Simulation summary

## hydroxylated monoclinic ZrO2(-111), with 4.5 bridging OH per nm², I atom (bonded to C, and to Zr of the surface) of intact adsorbed EtI, coverage 0.75 per nm²
HSE06 ΔSCF on r²SCAN+rVV10 geometries results
remark: its lab check passed, but had no case like this
I 3d5/2 binding energy (referenced to the vacuum level of the adsorbate-free surface, calibrated to one measured line): 625.74 eV

## uncovered (111) face of CoSi2 with a terminal silicon–cobalt–silicon trilayer, I atom (in I3Ti; bonded to Ti) of reacted TiI4 (split into I3Ti (on Co and Si) and I (on Co and Si)), adsorption density 0.91 nm⁻²
PBEsol ΔSCF on r²SCAN+rVV10 geometries results
remark: its lab check passed, but had no case like this; other products may be lower
I 3d5/2 binding energy (referenced to the Fermi level, calibrated to one measured line): 618.76 eV

## (100)-oriented Si0.5Ge0.5 with a bare surface (tilted dimers, p(2×2) superstructure), I atom (bonded to Si, and to Si of the surface) of intact adsorbed SiH2I2, adsorption density 0.82 nm⁻²
PBEsol ΔSCF on r²SCAN+rVV10 geometries results
remark: its lab check passed, but had no case like this; one random arrangement of the alloy; at best metastable, as a reacted form is lower
I 3d5/2 binding energy (referenced to the vacuum level of the adsorbate-free surface, calibrated to one measured line): 625.74 eV

## hydroxylated anatase TiO2(001) surface (4.7 terminal OH/nm²), I atom (bonded to Ti of the surface) of reacted SiH2I2 (split into H2ISi (on O) and I (on Ti)), adsorption density 0.78 nm⁻²
PBEsol ΔSCF on r²SCAN+rVV10 geometries results
remark: its lab check passed, but had no case like this; the real surface's full reconstruction is left out; other products may be lower
I 3d5/2 binding energy (referenced to the vacuum level of the adsorbate-free surface, calibrated to one measured line): 624.19 eV

## uncovered (111) face of In2O3 in its bixbyite form, I atom (bonded to 2 In of the surface) of reacted SiH2I2 (split into H2ISi (on O) and I (on In)), adsorption density 0.56 nm⁻²
r²SCAN ΔSCF on r²SCAN+rVV10 geometries results
remark: its lab check passed, but had no case like this; other products may be lower
I 3d5/2 binding energy (referenced to the vacuum level of the adsorbate-free surface, calibrated to one measured line): 624.54 eV

## bare Ge(100), with buckled dimers (p(2×2)), I atom (in I2Si; bonded to Si, and to Ge of the surface; one of 2 alike) of reacted SiI4 (split into I2Si (on Ge) and 2 × I (on Ge)), coverage 0.78 per nm²
PBEsol ΔSCF on r²SCAN+rVV10 geometries results
remark: its lab check passed, but had no case like this; other products may be lower
I 3d5/2 binding energy (referenced to the vacuum level of the adsorbate-free surface, calibrated to one measured line): 624.55 eV